DFT results

| crystal | symmetry | case | functional | enthalpy of solution of Cr substituting for W [eV] | ΔH_sol(Cr on W site) at saturation [eV] | volume change per Cr atom substituting for W [Å3] | binding energy E_bind of the Cr–vacancy pair (Cr on the W sublattice) [eV] |
|---|---|---|---|---|---|---|---|
| hexagonal Ru₃W | P6₃/mmc | dilute limit of Cr doping | r²SCAN | 0.59 | 0.59 | -2.5 | 0.07 |